Within HSE06, TiNb2As [I-4, no. 82] (remark: doubtful: it includes the strain energy of another functional's geometry) is found to have an E_form of -0.6 eV/atom.

Within PBEsol, Mg2Pb2SnS5 [R-3m, no. 166] is found to have an E_form of -0.9 eV/atom.

The point defect B(Ga) in InGaAs2 [R-3m, no. 166] (substitution level 1/7) was studied in HSE06, where its average DOS within approximately ±0.4 eV of the Fermi level equals 0.263 states/eV per atom.

The (010) face of GdSeO3Cl [Pnma, no. 62] (3.5 Å thick film) was studied in BEEF-vdW, where its net spin moment equals 1.2 μB per atom.

Within PBEsol, Y6As2SbBi3 [P-1, no. 2] is found to have an average DOS within approximately ±0.4 eV of the Fermi level of 0.200 states/eV per atom.

Within r2SCAN+SOC, CaPd2GeSi [I4mm, no. 107] is found to have an E_form of -0.8 eV/atom.

Within PBEsol, ZrTi2N3 [P-62c, no. 190] is found to have an E_form of -1.5 eV/atom.

Within PET-OMAD-S (machine-learned potential), LaYMo2N6 [Pm, no. 6] is found to have an aggregate shear-wave velocity V_S of 2.916 km s⁻¹ and a θ_D from elastic constants of 386.7 K.

TeSe3O8 [C2, no. 5] was studied in MACE-MPA-0 (machine-learned potential), where its E_form equals -0.9 eV/atom.

Within LDA, Br substituting for Se (6-fold site) in CsCuZrSe3 [Cmcm] (1 in 18) is found to have a calculated largest gap near E_F of 0.322 eV and a calculated highest occupied to lowest unoccupied eigenvalue gap of 0.000 eV.

Within LDA, the (001) face of NpB12 (neptunium dodecaboride) [Fm-3m, no. 225] (11.1 Å thick film) is found to have a net spin moment of 0.2 μB per atom.

Zr5Ru [P4/mmm, no. 123] was studied in HSE06, where its average DOS within approximately ±0.4 eV of the Fermi level equals 0.849 states/eV per atom.

Within PET-OMAD-S (machine-learned potential), Cs2SnCl4I2 [I4/mmm] is found to have an average volume per atom of 35 Å³/atom.

The (10-10) face of ScPd4Ga2Al [R-3m, no. 166] (5.1 Å thick film) was studied in HSE12, where its average DOS within approximately ±0.2 eV of the Fermi level equals 0.265 states/eV per atom.

Ge substituting for Sn (site 2 of 2) in MgCd3Sn2O6 [Pm] (1 in 8) was studied in r2SCAN+D3(BJ), where its lattice parameter a equals 6.584 Å, its cell parameter along the b axis equals 3.303 Å, its c equals 8.547 Å, its average of the 4 shortest interatomic distances from the doping site equals 2.032 Å and its atomic volume change ΔΩ/Ω_0 equals -0.927 %.

Al substituting for Co in Co2NiAg [I4/mmm] (1 in 18) was studied in PBEsol, where its ΔE_sub equals -1.5 eV.

Within r²SCAN, Zn substituting for Fe in ZrFeCo4 [F-43m] (1 in 4) is found to have a lattice parameter a of 6.747 Å, an average of the 16 shortest interatomic distances from the doping site of 2.830 Å and an atomic volume change ΔΩ/Ω_0 of 0.436 %.

The (010) face of Zr6C5O [C2/m, no. 12] (4.9 Å thick film) was studied in r²SCAN, where its work function φ equals 3.4 eV.

Nb2Mo2Co3 [P3m1, no. 156] was studied in LDA, where its average volume per atom equals 13 Å³/atom.

Within r2SCAN+D3(BJ), a neutral Cl vacancy (site 2 of 8) in W6PCl17 [Imm2] (24-atom cell) is found to have a mean outward NN displacement Δr around the defect of 0.074 Å and a largest atomic shift in the host crystal of 0.175 Å.

The (110) face of Y2CuGa [P4/mmm, no. 123] (7.3 Å thick film) was studied in r²SCAN, where its surface energy σ equals 1.1 J/m^2.

The (100) face of Cs2ZnSnTe4 [I-42m, no. 121] (18.0 Å thick film) was studied in HSE06, where its electron affinity equals 3.8 eV.

Within r²SCAN, the (110) face of BeCdSe2 [Pmc2_1, no. 26] (13.5 Å thick film) is found to have a calculated direct band gap of 2.329 eV.

The (100) face of BaMg5Ga2 [Immm, no. 71] (11.2 Å thick film) was studied in HSE06, where its work function φ equals 3.3 eV.

The (001) face of La2NiS [Cmcm, no. 63] (8.2 Å thick film) was studied in PBEsol, where its work function φ equals 2.7 eV.

A nanosheet of NaTaBr6 [C2/m, no. 12] (2L) was studied in HSE06+D3, where its calculated direct band gap equals 3.021 eV.

Within HSE06, the (110) face of Rh4Cu [I4/m, no. 87] (8.4 Å thick film) is found to have a calculated bandgap energy of 0.0 eV.

Within HSE06, the (100) face of Sc3AsTe [P2_1/m, no. 11] (12.8 Å thick film) (remark: doubtful: it includes the strain energy of another functional's geometry) is found to have a surface energy σ of 0.9 J/m^2.

Within HSE06, the (11-20) face of Sc2CuGa3 [P3m1, no. 156] (6.3 Å thick film) is found to have an average DOS within approximately ±0.2 eV of the Fermi level of 0.534 states/eV per atom.

The point defect As(Si) in SrPt2CuSi2 [P-3m1, no. 164] (substitution level 1/8) was studied in PBEsol (remark: doubtful: it relaxed to a cell whose proportions differ from the given one's by over 8%), where its average DOS within approximately ±0.4 eV of the Fermi level equals 0.368 states/eV per atom.

Hf5Ti2C3N4 [R3m, no. 160] was studied in HSE06, where its average DOS within approximately ±0.4 eV of the Fermi level equals 0.216 states/eV per atom.

The point defect Al(Ni) in Hf2TiNi2 [C2/m, no. 12] (substitution level 1/14) was studied in r²SCAN, where its average DOS within approximately ±0.4 eV of the Fermi level equals 1.003 states/eV per atom.